Mg$_2$GdCu (I4/mmm) was studied in PBEsol, where its net magnetic moment equals 0.00 μB/atom.
Ni7Ge (P-6m2) (+3.6% biaxial strain in the (0001) plane, other dimensions held) was studied in HISS, where its net magnetic moment equals 0.77 μB/atom.
Within MS-B86bl, Cd4MnPd5 (P4/mmm) (remark: not the ground state) is found to have a net magnetic moment of 0.45 μB/atom.
Nb$_2$CoAl$_3$ (Cmmm) was studied in PBEsol, where its net magnetic moment equals 0.09 μB/atom.
CoIrNi$_2$Cu$_2$ (C2/m) (at the lattice parameters of CoIrPt$_2$Cu$_2$) was studied in rMS-RPBEl, where its net magnetic moment equals 0.56 μB/atom.
Within rev-vdW-DF2, VTiSe$_3$Te (Cm) is found to have a net magnetic moment of 0.19 μB/atom.
Within r2SCAN, FeHgO (C2/m) ((010)-layered antiferromagnetic order) is found to have a net magnetic moment of 0.00 μB/atom.
Ti$_2$Cr$_2$C$_3$ (R-3m) (at the lattice parameters of Ti$_2$Mo$_2$C$_3$) was studied in r2SCAN (remark: doubtful: the cells may be in different spin or electronic states, so their differences needn't come from the stated change), where its net magnetic moment equals 0.64 μB/atom.
hexagonal gadolinium oxide ((10-10) in-plane biaxial strain of +1%) was studied in SOGGA11, where its net magnetic moment equals 2.80 μB/atom.
Within r2SCAN, FePtNi$_{14}$ (Amm2) is found to have a net magnetic moment of 0.88 μB/atom.
Within PBEsol, FeRh$_2$In (Fm-3m) is found to have a net magnetic moment of 1.06 μB/atom.
Fe$_6$CN$_2$ (P-31m) (under an applied pressure of 15 GPa) was studied in PBEsol, where its net magnetic moment equals 0.87 μB/atom.
Within PBEsol, Cr$_3$CP (Cmcm) ((100)-layered antiferromagnetic order) is found to have a net magnetic moment of 0.00 μB/atom.
CoPtAs (F-43m) (at the lattice parameters of CoNiAs) was studied in WC, where its net magnetic moment equals 0.00 μB/atom.
Within PBEsol, MnFe$_3$Ni$_{12}$ (P4/mmm) (at the lattice parameters of MnPd$_3$Ni$_{12}$) is found to have a net magnetic moment of 1.22 μB/atom.
Within r2SCAN, Ni6ZnSn (P-6m2) is found to have a net magnetic moment of 0.21 μB/atom.
UPt2Al3 (P6/mmm) was studied in HISS (remark: not the ground state), where its net magnetic moment equals 0.44 μB/atom.
Co$_2$Ni$_2$Cu$_3$ (Imm2) was studied in LDA, where its net magnetic moment equals 0.56 μB/atom.
Co$_2$FeAl (Fm-3m) (+2.4% biaxial strain parallel to (110), zero out-of-plane strain) was studied in r2SCAN, where its net magnetic moment equals 1.27 μB/atom. Measurements on unstrained Co2FeAl (Heusler, Fm-3m) find a saturation moment per atom of 1.3 μB.
Within HSE06, neptunium trichloride (NpCl$_3$) (P6$_3$/m) is found to have a net magnetic moment of 1.00 μB/atom.
Within LDA, FePd$_3$ (I4/mmm) is found to have a net magnetic moment of 0.98 μB/atom. Experimentally, FePd3 (Cu3Au type (L1_2), Pm-3m) has a saturation moment per atom of 0.975 μB.
Pt2Co3 (P-3m1) was studied in PBEsol, where its net magnetic moment equals 1.29 μB/atom.
Within r2SCAN, L12 TiCo3 (Pm-3m) (+1.6% uniaxial strain along [111]) (remark: doubtful) is found to have a net magnetic moment of 0.70 μB/atom.
titanium(III) oxyfluoride (TiOF) (P4$_1$2$_1$2) was studied in OFR2, where its net magnetic moment equals 0.33 μB/atom.